Simulation summary

pristine (010) facet of β-phase Ga2O3, surface Ga atom (bonded to 3 O, and to F of the adsorbate; 0.1 Å above the adsorbate-free surface's top heavy atom) beside reacted WF6 (split into F5W (on Ga and O) and F (on Ga)), surface coverage 0.73 nm⁻²; r2SCAN ΔSCF on r2SCAN+rVV10 geometries (remark: its lab check passed, but had no case like this; the surface is metastable, as it has a lower form; other products may be lower); binding energy offset of the gallium 2p3/2 photoemission peak from the substrate's own peak -0.62 eV; initial-state term of ΔE_B(Ga 2p3/2) relative to the substrate line -0.94 eV; final-state relaxation term in BE(Ga 2p3/2) − BE(substrate Ga 2p3/2) 0.32 eV
bare GaN(10-10), surface Ga atom (bonded to 3 N, and to Cl of the adsorbate; 0.1 Å below the adsorbate-free surface's top heavy atom; Ga-N 1.88 to 1.97 Å, Ga-adsorbate Cl 2.52 Å) beside intact adsorbed Si2Cl6, coverage 1.01 per nm²; r2SCAN ΔSCF on r2SCAN+rVV10 geometries (remark: its lab check passed, but had no case like this; partly dissociated, with a bond stretched by over 18%; at best metastable, as a reacted form is lower); binding energy offset of the gallium 2p3/2 photoemission peak from the substrate's own peak 1.42 eV; initial-state term of ΔE_B(Ga 2p3/2) relative to the substrate line 1.39 eV; final-state relaxation term in BE(Ga 2p3/2) − BE(substrate Ga 2p3/2) 0.03 eV
am-InGaZnO4 with a surface OH concentration of 6.9 per nm², surface Ga atom (bonded to 4 O, and to O of the adsorbate; 2.2 Å below the adsorbate-free surface's top heavy atom) beside the adsorbed product of the step O-InCl2* + H2O → O-InCl(OH)* + HCl (earlier: InCl3 monomer binds at O-H and loses Cl as HCl), surface coverage 0.86 nm⁻²; r2SCAN ΔSCF on r2SCAN+rVV10 geometries (remark: its lab check passed, but had no case like this; one small patch, and a learned potential made the glass; the surface is metastable, as it has a lower form; the product may have lower forms); binding energy offset of the gallium 2p3/2 photoemission peak from the substrate's own peak 0.01 eV; initial-state term of ΔE_B(Ga 2p3/2) relative to the substrate line -0.27 eV; final-state relaxation term in BE(Ga 2p3/2) − BE(substrate Ga 2p3/2) 0.28 eV
bare GaAs(110) surface, surface Ga atom (bonded to 3 As, and to N of the adsorbate; 0.4 Å below the adsorbate-free surface's top heavy atom) beside intact adsorbed N2H4, surface coverage 0.74 nm⁻²; r2SCAN ΔSCF on r2SCAN+rVV10 geometries (remark: its lab check passed, but had no case like this); binding energy offset of the gallium 2p3/2 photoemission peak from the substrate's own peak 0.04 eV; initial-state term of ΔE_B(Ga 2p3/2) relative to the substrate line -0.27 eV; final-state relaxation term in BE(Ga 2p3/2) − BE(substrate Ga 2p3/2) 0.31 eV
α-cristobalite SiO2(101) with 4.9 single silanols per nm², Ga atom (in C12H31GaN3; bonded to 3 N, and to O of the surface) of reacted Ga(NEt2)3 (turned into C12H31GaN3 (with H from the slab, on O)), coverage 0.61 per nm²; r2SCAN ΔSCF on r2SCAN+rVV10 geometries (remark: not checked against measurements; other products may be lower); core-level Ga 2p3/2 binding-energy shift (relative to Ga bonded to 3 N in gaseous Ga(NEt2)3) 0.51 eV; initial-state part of the Ga 2p3/2 shift (relative to Ga bonded to 3 N in gaseous Ga(NEt2)3) 0.79 eV; final-state (screening) part of the Ga 2p3/2 shift (relative to Ga bonded to 3 N in gaseous Ga(NEt2)3) -0.28 eV
bare In0.5Ga0.5As(110) surface, surface Ga atom (bonded to 3 As, and to C of the adsorbate; 0.2 Å below the adsorbate-free surface's top heavy atom) beside reacted GaMe3 (split into C2H6Ga (on As) and CH3 (on Ga)), surface coverage 0.69 nm⁻²; PBEsol ΔSCF on r2SCAN+rVV10 geometries (remark: its lab check passed, but had no case like this; the alloy is an ordered stand-in; other products may be lower); binding energy offset of the gallium 2p3/2 photoemission peak from the substrate's own peak -0.38 eV
gaseous gallium tribromide (GaBr3), Ga atom (bonded to 3 Br), isolated molecular species; all-electron r2SCAN ΔSCF on r2SCAN+rVV10 geometries (remark: its lab check passed, but lacked some of these elements); Ga 2p3/2 XPS chemical shift vs. Ga bonded to 3 C in gas-phase TMGa 2.55 eV
Ge(100)-(2×1), with one H on each dimer atom, Ga atom (in C2H6Ga; bonded to 2 C, and to Ge of the surface) of reacted GaMe3 (split into C2H6Ga (on Ge) and CH3 (on Ge)), coverage 0.78 per nm²; PBEsol ΔSCF on r2SCAN+rVV10 geometries (remark: not checked against measurements; other products may be lower); Ga 2p3/2 XPS chemical shift vs. Ga bonded to 3 C in gas-phase TMGa -1.31 eV
clean wz-ZnO(10-10) surface, Ga atom (in C2H6Ga; bonded to 2 C, and to 2 O of the surface) of the adsorbed product of the step GaMe3 → GaMe2* + Me*, surface coverage 0.75 nm⁻²; HSE06 ΔSCF on r2SCAN+rVV10 geometries (remark: not checked against measurements; the product may have lower forms); Ga 2p3/2 XPS chemical shift vs. Ga bonded to 3 C in gas-phase TMGa -0.83 eV